Computed values

* GaAl2 in I4/mmm: PBE+D2 (remark: doubtful) avg. Fermi velocity v_F 11.72 10⁵ m/s
* ordered Ge2.5Si0.5N4 in F-43m, neutral nitrogen vacancy (next to 3 Ge and 1 Si), 28-atom cell, from the pure elements: PET-OMAD-S (machine-learned potential) formation energy E_f 3.0 eV